Simulation summary

compound & space group & system & functional & result \\
\hline
Au3Cu & Pm-3m & substitutional Cr impurity at the Au site, 1 in 24 & GGA-PBEsol & density of states within about 0.4 eV of the Fermi level 0.317 states/eV per atom; spin polarisation near the Fermi level 0.24 %; net spin moment of the cell 3.908 μB; largest spin moment on one atom 3.493 μB \\
Pd2Ge2S4TeSe & Cm & - & vdW-DF-cx & energy of formation -0.39 eV per atom \\